Calculated properties

Formula, Space group, System, Theory, Remark, Formation energy [eV]
LaTi2Zn9, C2/m, "V_Ti (q = 0), 36-atom cell, chemical potentials of the pure elements", GGA-PBEsol, -, 2.24
Ba3ScNb2O9, P-3m1, "Sc_Nb (q = 0), 45-atom cell, chemical potentials of the pure elements", AM05, doubtful: it includes the strain energy of another functional's geometry, -2.37